DFT results

At the PBE+U level, ordered Cd0.5Zn0.5S in No. 156 (under biaxial strain of +1% in the (0001) plane) shows an electron effective mass m* of 0.16 mₑ. According to DFT-PBEsol, NaLaHf2O6 in No. 44 has an electron effective mass m* of 1.03 mₑ. According to DFT-PBE, ordered In0.5Ga0.5N in No. 115 (remark: doubtful: the gap is so narrow that the bands may be inverted) has an electron effective mass m* of 0.04 mₑ. According to optB88-vdW, TiO2 in No. 137 has an electron effective mass m* of 0.75 mₑ. Measurements on TiO2 (anatase, I41/amd) find an electron mass of 1 m_e (approximate). At the LAK level, NaLa2FeO6 in No. 148 (under biaxial strain of +1% in the (11-20) plane) (remark: doubtful) shows an electron effective mass m* of 1.95 mₑ. According to DFT-r2SCAN, Sr2HfTiO6 in Amm2 has an electron effective mass m* of 1.93 mₑ. According to WC, Sc2HfO5 in Cmc21 (-1.2% uniaxial strain along [100]) has an electron effective mass m* of 1.75 mₑ. According to revPBE+D3(BJ), AlBN2 in P-3m1 (at 4.5 GPa) has an electron effective mass m* of 0.48 mₑ. According to DFT (LDA), BaAlSiH in P3m1 has an electron effective mass m* of 0.25 mₑ. According to DFT-r2SCAN, CaZrO3 in No. 8 (under biaxial strain of -0.8% in the (010) plane) has an electron effective mass m* of 1.26 mₑ. According to PBE+U, HfSn2GeO8 in No. 44 has an electron effective mass m* of 0.24 mₑ. According to DFT-PBE, Sc2GeSiO7 in No. 8 has an electron effective mass m* of 2.36 mₑ. According to WC, BaCaHf2O6 in P4/mmm has an electron effective mass m* of 0.47 mₑ. According to DFT-PBE, Ba2ZrSnO6 in No. 123 has an electron effective mass m* of 0.30 mₑ. At the DFT-PBEsol level, AuCu2I3 in No. 156 (uniaxial ε_[11-20] = +2.4%, ε_⊥ = 0) shows an electron effective mass m* of 0.09 mₑ. According to DFT-PBE, ordered ZnS0.25Se0.25Te0.5 in No. 6 (at a pressure of 1.5 GPa) has an electron effective mass m* of 0.10 mₑ.